Within rev-vdW-DF2, TaCl$_{5}$* dissociation into TaCl$_{4}$* and Cl* on Al-terminated Al$_{3}$Ta(110) with 4.3 preadsorbed I atoms per nm² (supercell area of 1.4 nm²) is found to have a Ta-Cl bond length in the transition state (breaking bond) of 3.96 Å, a magnitude of the imaginary frequency at the transition state in the rigid-slab approximation of 13 cm-1, a net Bader charge of the adsorbate at the transition state of -0.53 e and a ΔZPE‡ (forward) of -0.01 eV.